Computed values

formula	space group	method	energy of formation [eV/atom]
Na2SnH5F	I4mm	DFT (LDA)	-0.47